{"compound": "LiNbO3-type TiFeO3", "system": "+1% isotropic strain within the (0001) plane", "method": "MACE-MPA-0 (machine-learned potential)", "strain energy [meV atom⁻¹]": 1.567, "average in-plane normal stress (+ tensile, − compressive) [GPa]": 2.321}
{"compound": "ordered Hf0.25Zr0.5Ti0.25O2", "space_group": "No. 8", "system": "uniaxially strained by +1.5% along [100]", "method": "PET-OMat-S+D3(BJ) (machine-learned potential)", "strain energy [meV atom⁻¹]": 0.928, "σ (uniaxial, tension positive) [GPa]": 1.485}
{"compound": "ReAl6", "space_group": "Cmcm", "system": "+2.4% uniaxial strain along [100]", "method": "PET-OMAD-S (machine-learned potential)", "strain energy [meV atom⁻¹]": 4.939, "σ (uniaxial, tension positive) [GPa]": 4.023}
{"compound": "CuSn3O4", "system": "sheet, +1.5% uniaxial strain in its plane, at right angles to a shortest lattice vector", "method": "MACE-MPA-0 (machine-learned potential)", "strain energy [meV atom⁻¹]": 1.490, "uniaxial stress (tension positive) [N/m]": 0.857}
{"compound": "Sr2Pd5Cd5", "space_group": "No. 187", "system": "+1.2% isotropic strain within the (0001) plane", "method": "PET-OMAD-S (machine-learned potential)", "strain energy [meV atom⁻¹]": 2.227, "average in-plane normal stress (+ tensile, − compressive) [GPa]": 1.399}
{"compound": "HfWO5", "space_group": "No. 6", "system": "-1% isotropic strain within the (001) plane", "method": "PET-OMAD-S (machine-learned potential)", "strain energy [meV atom⁻¹]": 2.852, "average in-plane normal stress (+ tensile, − compressive) [GPa]": -3.303}
{"compound": "ScAl7N8", "space_group": "Cm", "system": "+3% shear strain between [100] and [001]", "method": "PET-OMat-S (machine-learned potential)", "strain energy [meV atom⁻¹]": 3.137, "τ_shear [GPa]": 3.060}
{"compound": "NaNO2", "space_group": "Imm2", "system": "-3.6% biaxial strain in the (100) plane, other dimensions held", "method": "PBE+D4", "strain energy [meV atom⁻¹]": 9.653, "average in-plane normal stress (+ tensile, − compressive) [GPa]": -3.488}